DFT results

Calculations on Pbam Ti9Se2(100) on P21/m HfS3(001) with r²SCAN+rVV10 with HSE06 band edges (remark: this method failed a lab check: a barrier's change between two metals on one substrate) yield an electron barrier of 0.0771 eV and a hole barrier of 1.86 eV.
Calculations on monolayer BiOI on Ta(111) with r²SCAN+rVV10 with HSE06 band edges (remark: the sheet didn't stay whole; this method failed a lab check: a barrier's change between two contacts, against spectra) yield an electron barrier of -0.301 eV and a hole barrier of 2.36 eV.
With r²SCAN+rVV10 with HSE06 band edges, we obtain for the TiSi(001)/ZnSnSb2(101) interface (remark: this method failed a lab check: a barrier's change between two metals on one substrate) an electron barrier of 0.312 eV and a hole barrier of 0.0505 eV.
Calculations on the Pt6Si5(001)/cubic CdS(110) interface with r²SCAN+rVV10 with HSE06 band edges (remark: this method failed a lab check: a barrier's change between two metals on one substrate) yield an electron barrier of 0.456 eV and a hole barrier of 1.65 eV.
With r²SCAN+rVV10 with HSE06 band edges, we obtain for the YCu5(10-10)/Cu3PSe4(010) interface (remark: this method failed a lab check: a barrier's change between two metals on one substrate) an electron barrier of 0.625 eV and a hole barrier of 0.447 eV.
Calculations on the NdGa2(10-11)/Cu2CdSiTe4(110) interface, fit 2 with r²SCAN+rVV10 with HSE06 band edges (remark: this method failed a lab check: a barrier's change between two metals on one substrate; 4f levels left out) yield an electron barrier of 0.594 eV and a hole barrier of 0.546 eV.
Calculations on the interface between PdCoO2 and GaAs(001) with r²SCAN with HSE06 band edges (remark: this method failed a lab check: a barrier's change between two contacts on one III–V crystal; this method failed a lab check: a barrier's change between two nitrides or other such compounds on Si or Ge) yield an electron barrier of 0.398 eV and a hole barrier of 0.827 eV.
Calculations on the 1T'-MoTe2(001)/Ba2ZnAs2(010) interface with r²SCAN+rVV10 with HSE06 band edges (remark: this method failed a lab check: a barrier's change between two metals on one substrate) yield an electron barrier of 0.864 eV and a hole barrier of 0.253 eV.